Calculated properties

As dangling bond (backed by one As, one Ga and one In) with added OH near the interface of Al2O3 on As-terminated In0.5Ga0.5As(001), depth 1.3 Å in In0.5Ga0.5As from interface 2, between its lower As-terminated (001) face and Al2O3 by HISS (remark: one site in one model; a lower structure may be missing; the passivant also bonds to other atoms; the passivant doesn't stay bonded at the defect; the defect moves or rebonds away from this site; its depth differs with its charge; the same calculation in HSE06 missed its lab check) -> ε(0/-2) − E_VBM, In0.5Ga0.5As 0.16 eV